Calculated properties

Task: estimate the MS0 result for In6GaBi intermetallic (P4/mmm).
Answer: density of states within about 0.4 eV of the Fermi energy 0.446 states/eV per atom